Computed values

When CoIr3In8 [P422] is calculated with PBEsol, the average volume per atom is 19.3 Å³/atom.

We ran vdW-DF3-opt1 on a La2ZnSi(010) slab [P21/m, monoclinic] (slab thickness = 10.3 Å) and found that its electron work function is 3.06 eV.

We ran r²SCAN+rVV10 on a neutral Se-site vacancy (V_Se) (site 1 of 2) in NbWS3Se [P3m1, trigonal] (supercell of 48 atoms) (remark: doubtful: the cells may differ in a second way, such as a distortion that only some of them made, so their differences needn't come from the stated change) and found that its D(E) averaged from about 0.4 eV below to about 0.4 eV above EF is 0.389 states/eV per atom.

When the (110) surface of BaSrSi [F-43m] (13.6 Å film) is calculated with HSE06, the computed bandgap energy is 0.30 eV.